Computed values

Within r²SCAN+U, PbNiTeO6 [P-31c, #163] is found to have a mean Bader charge (Pb) of 2.18 e, a mean Bader charge (Ni) of 1.44 e, a mean Bader charge (Te) of 3.38 e and a mean Bader charge (O) of -1.17 e.

Within r2SCAN, La2Al7 [P-3m1, #164] is found to have an electrons per atom (filled shells, La 5d) of 2.4, a band centre from the Fermi level (filled shells, La 5d) of -2.31 eV, an electrons per atom (filled shells, La 4f) of 0.2, a band centre from the Fermi level (filled shells, La 4f) of -1.50 eV, an electrons per atom (filled shells, Al 3p) of 2.1 and a band centre from the Fermi level (filled shells, Al 3p) of -3.22 eV.

Na3Ca2NbO6 [Fddd, #70] was studied in r2SCAN, where its energy above hull equals 0.0 meV/atom, its cohesive energy equals 5.28 eV/atom and its density equals 3.69 g/cm³.

Within r²SCAN shifted to the HSE06 gap, KNa2TlF6 [R3] is found to have a refractive index at long wavelengths of 1.45, an electronic permittivity of 2.10, a refractive index at 589 nm of 1.46, a birefringence at long wavelengths of 0.007, a birefringence at 589 nm of 0.008 and a Abbe number of 50.

Within r2SCAN, ZrNiAuAl [P-3m1, #164] (remark: metallic, and in good metals electrons carry most of the heat) is found to have an electronic thermal conductivity by Wiedemann Franz at 300 K of 19 W/(m K), a bulk over shear modulus of 2.19, a longitudinal sound speed of 5.12 km/s, a transverse sound speed of 2.73 km/s, a mean sound speed of 3.05 km/s, a Debye temperature of 356 K and a minimum lattice thermal conductivity of 0.91 W/(m K).

Within r2SCAN, BaNb10SiO19 [P63] is found to have an energy above hull of 0.0 meV/atom, a cohesive energy of 6.81 eV/atom and a density of 6.11 g/cm³.

Within r²SCAN+rVV10, In2Sn2Bi3 [Cmmm, #65] is found to have a mean Bader basin volume (In) of 25.6 Å³, a mean Bader basin volume (Sn) of 28.9 Å³ and a mean Bader basin volume (Bi) of 32.7 Å³.

V4Mo2O13 [P1, #1] was studied in r²SCAN+U, where its bulk modulus equals 69 GPa.